DFT-LDA run on Ca6 S5 Se1 (C2/m), -1% strain applied along the [100] axis finished: calculated E_gap = 2.0 eV
HSE12+SOC run on La1 Pd4 Zn2 (I4/mmm) finished: calculated E_gap = 0.0 eV
PBEsol+DMFT run on ZrNiAuAl (P-6m2) finished: calculated E_gap = 0.0 eV
DD-r2SCANH run on Br2 O2 Sr2 Zn1 (C2/m), in the Sr2ZnO2I2 lattice finished: calculated E_gap = 6.2 eV